First-principles data

Formula & Symmetry & Case & Functional & Remark & Result \\
\hline
the gas-phase dissociative ionization e⁻ + Zn(SMe) → Zn + SMe⁺ + 2 e⁻ & - & - & r²SCAN-D4//ωB97X-D3(BJ) & not checked against measurements & 0 K thermochemical threshold energy 10.19 eV \\
diamond cubic silicon & Fd3̄m, No. 227 & rhenium on a lattice site (Re_{Si}), charge +1, spin 1, about Td symmetry, nucleus: Si with 4 Si at 2.35 to 2.37 Å, 3.88 Å from the atom with the most spin, mean of 12 alike & PBEsol on HSE06 geometries & another electronic state than HSE06's; not a gapped ground state in this method & net spin within the atom's Voronoi cell 0.012 electrons \\
B-tantala & C2/c, No. 15 & potassium in an interstitial position (Kᵢ) & r2SCAN meta-GGA & - & minimum K–O interatomic distance in charge state +1 2.22 Å; minimum K–O interatomic distance in charge state 0 2.23 Å \\
bare Cu(111) & - & tetrakis(ethylmethylamido)hafnium adsorbed on a full inhibitor layer of acetic acid (bound by AcOH → C2H3O2* + ½ H2; 6.7 per nm²), less one molecule per cell,, 1.48 nm² cell & optB88-vdW//r²SCAN+rVV10 & not checked against measurements & adsorption energy of the intact molecule, negative when bound -0.98 eV \\